Formula	System	Method	Nearest-neighbour Ta–O distance, charge state -1 [Å]	Nearest-neighbour Ta–O distance, charge state -2 [Å]	Nearest-neighbour Ta–O distance, charge state -3 [Å]
normal spinel MgAl2O4	interstitial Ta	DD-RSH-CAM	1.87	1.99	2.20